Calculated properties

compound  symmetry  case  theory  remark  result
one Ti atom on free-standing monolayer 1H-MoSe2 with a vacancy of one Mo and all its six Se neighbours  -  -  RPBE on r2SCAN+rVV10 geometries  the same calculation in r2SCAN+rVV10 missed its lab check; may not be converged; the empty opening is metastable  energy relative to the free atom (at the transition state for passing through) -6.46 eV; energy relative to an adatom on the pristine sheet (at the transition state for passing through) -4.86 eV
amorphous multicomponent oxide with In, Ga and Zn cations in a mole ratio of 3:1:2  -  Zn atom (bonded to 4 O at 1.91 to 2.26 Å), melt-quench model no. 3, without defects  LAK on r2SCAN geometries  such values missed their lab check; a learned potential made the glass  quadrupole coupling C_Q of ⁶⁷Zn 38.0 MHz
an adlayer of CO on Ru(10-15)  -  1.35 nm² cell  rev-vdW-DF2  the surface itself rearranges; a forced packing, past saturation  work function (18.5 per nm²) 6.25 eV; mean Bader charge per adsorbate (18.5 per nm²) -0.28 e
rutile TiO2  P42/mnm, No. 136  W replacing Ti (W_{Ti}), charge +1, spin 1/2, about D2h symmetry, nucleus: O with 2 Ti at 1.96 to 2.00 Å and 1 W at 1.98 Å, 1.98 Å from the atom with the most spin, mean of 4 alike  PBEsol on HSE06 geometries  the sign means little, as η is near 1  quadrupole coupling eQVzz/h of ¹⁷O -1.33 MHz
single Au adatom at a type-A step edge (square microfacet) of Cu(111)  -  -  PBEsol  the same calculation in r2SCAN+rVV10 missed its lab check on barriers  hopping barrier on the upper terrace 0.066 eV; hopping barrier along the step's foot 0.323 eV; barrier for descending the step by a hop, from its upper edge 0.502 eV; Ehrlich-Schwoebel barrier by a hop (descent saddle less terrace saddle) 0.372 eV; barrier for descending the step by exchange, from its upper edge 0.339 eV; Ehrlich-Schwoebel barrier by exchange (descent saddle less terrace saddle) 0.209 eV
gas-phase reaction Al(C2H5)2(hfac) → Al(C2H5)2 + hfac  -  hfac: hexafluoroacetylacetonate  a collision-limit estimate on CCSD(T)//PBE0-D3(BJ) with Lindemann falloff  not checked against measurements  log10 of an upper bound on the rate constant in s⁻¹ (300 °C, in 100 Pa of N2) -31.3
gas-phase reaction PtI → Pt + I  -  -  a collision-limit estimate on ωB97M(2)//PBE0-D3(BJ)  not checked against measurements; spin-orbit coupling is treated only roughly; a ground state's spin is unsure; the program warned about an electronic state  log10 of an upper bound on the high-pressure rate constant in s⁻¹ (200 °C) -10.9; log10 of an upper bound on the high-pressure rate constant in s⁻¹ (300 °C) -6.5; log10 of an upper bound on the high-pressure rate constant in s⁻¹ (400 °C) -3.4
manganese–zinc neutral-atom pair in isolation  -  minimum-energy electronic state among those found  scalar-relativistic r2SCAN  -  highest occupied orbital energy (0.25 Å apart) -6.66 eV; highest occupied orbital energy (0.3 Å apart) -4.27 eV; highest occupied orbital energy (0.35 Å apart) -4.89 eV; highest occupied orbital energy (0.4 Å apart) -4.34 eV; highest occupied orbital energy (0.45 Å apart) -5.35 eV; highest occupied orbital energy (0.5 Å apart) -4.21 eV
Si–N bond rupture upon HF attack on the silicon nitride model compound Si(OH)2F-NHSiH3 in aqueous media  -  3 additional explicit H₂O, etchant at 1 mol L⁻¹, associative reaction path  LC-ωPBE-D3(BJ)/SMD//B3LYP-D4  this method missed its lab check; ωB97M-V's Si-N barriers are far below those from measured etch rates  Gibbs energy barrier at 25 °C (largest rise from the reactants or any minimum reached first) 41.7 kJ/mol; log10 of the Eyring rate per bond in s⁻¹ (25 °C, 1 mol/L of etchant) 5.5
Ge(111) with a single fluorine atom chemisorbed on each first-layer germanium atom  -  etch step (*Ge)3GeF + HF(g) → (*Ge)2GeF2 + *GeH (HF breaking the Ge-Ge back bond), A_cell = 1.25 nm²  HSE06-D3(BJ)//r2SCAN+rVV10  r2SCAN+rVV10 missed its lab check on barriers  activation barrier (from the adsorbed state) 2.05 eV; reverse barrier 1.08 eV; overall barrier (largest rise from any state to a later one) 2.05 eV
clean W(110)  -  reaction Cl* + SiMe3* → SiMe3Cl (ligand's removal by a reducing agent's fragment; following SiMe3Cl → SiMe3* + Cl*; the grafted Si is bonded to three W of the surface), in-plane supercell area 1.13 nm²  rev-vdW-DF2//r2SCAN+rVV10  not checked against measurements; a higher saddle may lie on the way  activation barrier 1.99 eV; reverse barrier (from the adsorbed products) 0.36 eV; overall barrier (largest rise from any state to a later one, desorption included) 2.19 eV
clean Si(001)-(2×1) surface  -  reaction C2H4(g) → C2H4* (addition to dangling bonds; one C atom bonds to each site) at the two atoms of one dimer (bare Si and bare Si), in-plane supercell area 2.36 nm²  HSE06-D3(BJ)//r2SCAN+rVV10  not checked against measurements  adsorption energy before reaction (negative if bound) -0.87 eV; reaction energy (from the separated reactants to the product) -2.36 eV
α-quartz SiO2  P3221, No. 154  Ga–H complex (Ga_{Si}–H_{i}), overall spin moment 1 μB when the defect charge is -1, 0 μB when it is -2, metastable arrangement when it is -1  HISS  one charge is never the lowest (negative U); the pair isn't bound at some charges; such values missed their lab check  relaxation energy (charge -1, from the geometry of charge -2) 2.75 eV; relaxation energy (charge -2, from the geometry of charge -1) 2.65 eV
Magnéli phase Ti7O13  -  -  rev-vdW-DF2  has imaginary modes; open d shells are described poorly without a U  highest phonon frequency, without LO-TO splitting 666 cm-1; zero-point energy 0.065 eV/atom; vibrational entropy at 298 K per mole of formula units 357.9 J/(mol K)
clean Co(0001)  -  surface Co atom (bonded to H and 9 Co; level with the adsorbate-free surface's top heavy atom; one of 2 alike) beside reacted RuCp2 (split into C10H9Ru (on Co) and H (on Co)), coverage = 1.19/nm2  r2SCAN on r2SCAN+rVV10 geometries  other products may be lower  Bader charge of Co (ground state) 0.07 e; Bader charge of Co (with the core hole, counting its charge) -0.06 e; local spin moment of Co (ground state) 1.83 μB; local spin moment of Co (with the core hole) 0.48 μB
the L12 Al3Sc(111) / 3.5 O atoms per nm² / L12 Al3Sc(111) junction  -  listed from the bottom up, close-packed rows parallel, the two leads aligned  PBEsol + Landauer transport  the same calculation in r2SCAN missed its lab check on sharp joins of pure metals; an idealized interface  specific resistance 1.17 fΩ m²; mean electron reflection probability 38.8 %; Landauer conductance per area 0.3315 ×10¹⁵ S/m²
amorphous InZnO_x (In/Zn = 1/5)  -  Zn atom (bonded to 4 O; 3.19 Å from the defect) at an O vacancy holding one H (charge +1; as H on metal; the missing O was bonded to 1 In and 3 Zn; nearest metals Zn at 1.9 Å, Zn at 2.0 Å, In at 2.4 Å, Zn at 2.8 Å and Zn at 3.1 Å)  HSE06 on r2SCAN geometries  such values missed their lab check; a learned potential made the glass  quadrupole coupling C_Q of ⁶⁷Zn 16.4 MHz
reaction Mo(CH2CHCH2)Cp(CO)2* → Mo(CH2CHCH2)(CO)2* + (Cp)* on Mo(110) precovered with 2.9 CH2CHCH2 per nm²  -  slab cell with a surface area of 1.75 nm²  harmonic transition-state theory on r2SCAN+rVV10//rev-vdW-DF2  the same calculation in rev-vdW-DF2 missed its lab check on clean surfaces' barriers; the layer rearranges into a higher form than its reference, and a lower one may exist; an adsorbed state may be short-lived; the search may have missed a lower arrangement of the layer; a lower path may have been missed; only an estimate, as no saddle converged; may be too fast, as any rise to the separated fragments isn't counted; DFT didn't follow the whole path  log10 of the forward rate constant in s⁻¹ (200 °C) -16.6; log10 of the forward rate constant in s⁻¹ (300 °C) -11.1; log10 of the forward rate constant in s⁻¹ (400 °C) -7.2
gas-phase reaction AlH2Br → AlH + HBr  -  -  ωB97M(2)//PBE0-D3(BJ)  not checked against measurements  reaction enthalpy at 298 K 272.8 kJ/mol
a-InGaZnO (In:Ga:Zn = 1:1:2) with one O atom replaced by F  -  fourfold oxygen site, bonds of 1.93, 2.01 and 2.11 Å to Zn and 2.08 Å to In before defect formation  HISS  a learned potential made the glass; not checked against measurements; one site in one model  transition level below conduction band (+1/-1) -0.04 eV
gas-phase reaction SnMe3(dmp) → SnMe3 + dmp  -  dmp: 3-dimethylaminopropyl  CCSD(T)//PBE0-D3(BJ)  not checked against measurements  bond dissociation enthalpy at 298 K 292.9 kJ/mol
polar orthorhombic (Pca21) ZrO2 with Ge on 3.12% of the cation sites and uncompensated vacancies on 3.12% of the O sites  -  stress-free, one quasi-random Zr31GeO62 cell  r2SCAN  not checked against measurements  lattice constant a 5.295 Å; lattice constant b 5.068 Å; lattice constant c 5.109 Å
gaseous Ge2  -  name: digermanium  ωB97M-V//ωB97X-D3(BJ)  -  Ge 4p share of the orbital emptied by vertical ionization 81 %; Ge 4s share of the orbital emptied by vertical ionization 12 %; share of the orbital emptied by vertical ionization that lies outside the free atoms' occupied shells 7 %; root-mean-square radius of the orbital emptied by vertical ionization 2.1 Å
amorphous HfO2 on amorphous In2O3  -  O atom (bonded to 3 Hf at 2.06 to 2.21 Å; 1.4 Å into the amorphous HfO2 from the interface) in a stack  HSE06  one small model of the interface  intrinsic-atomic-orbital (IAO) charge of O (ground state) -0.78 e
bare RuAl(110)  -  Cr atom (bonded to 6 C, and to 2 Al of the surface) of intact adsorbed Cr(CO)6, coverage 1.00 per nm²  PBEsol ΔSCF on r2SCAN+rVV10 geometries  not checked against measurements; at best metastable, as a reacted form is lower; less sure for a transition metal in a compound  core-level Cr 2p3/2 binding-energy shift (relative to Cr bonded to 6 C in gaseous Cr(CO)6, after adding the adsorbate-free surface's work function) -2.88 eV
O-vacancy defect in a-In-Ga-Zn-O of metal composition In:Ga:Zn = 3:1:1 (atomic)  -  independent structural model 6 with 168 atoms  HSE06  a learned potential made the glass; not checked against measurements  long-range migration barrier from the deepest site (charge +2) 1.78 eV
product complex of the gas-phase ligand exchange Ru(C2H5)Cp(CO)2 + BH3 → RuHCp(CO)2 + BH2CH2CH3  -  singlet state  r2SCAN-D4//ωB97X-D3(BJ)  not checked against measurements  enthalpy at 298 K relative to the separated reactants -114.5 kJ/mol
β-Si3N4(0001) substrate with reactive-site densities of 6.0 NH2/nm² and 6.0 NH/nm²  -  reaction N-H* + Hf(NEt2)4 → N-Hf(NEt2)3* + HNEt2 (first ligand exchange), in-plane supercell area 1.50 nm²  rev-vdW-DF2//r2SCAN+rVV10  not checked against measurements; includes a rearrangement after desorption  desorption energy of the gaseous product -0.66 eV
orthorhombic Ni3Sb  -  r2SCAN-relaxed structure, a < c < b  HSE06  -  mean Fermi velocity 6.81 ×10⁵ m/s
H2S on GaN(0001) terminated by a 3:1 mix of NH2 and NH3 on the top Ga atoms  -  undissociated, 0.95 molecules/nm²  HSE06-D3//r2SCAN+rVV10  not checked against measurements; the slab has an unscreened polarization field  adsorption energy (negative if bound) -0.28 eV
tetragonal (P42/nmc) Hf0.5Zr0.5O2 with Sr on 6.25% of the cation sites and compensating vacancies on 3.12% of the O sites  -  clamped to the polar phase's (001) plane at 0% biaxial strain, in its own lowest orientation, one quasi-random Hf15Zr15Sr2O62 cell  LDA  not checked against measurements; the tetragonal cell is distorted, and is tetragonal only on average  shortest edge of the pseudocubic cell 5.002 Å; middle edge of the pseudocubic cell 5.053 Å; longest edge of the pseudocubic cell 5.219 Å
AlN  -  Cl replacing N (Cl_{N}), charge q = 0, with off-site relaxation of Cl, n_def = 1×10²⁰ cm⁻³, avg. over directions  PBEsol (partly with r2SCAN force constants) + T-matrix and Boltzmann transport  the same calculation in r2SCAN missed its lab check; the change in the bonds probably reaches beyond the atoms calculated  lattice thermal conductivity at 200 K 109 W/(m K); lattice thermal conductivity at 400 K 70.5 W/(m K); lattice thermal conductivity at 600 K 54.6 W/(m K)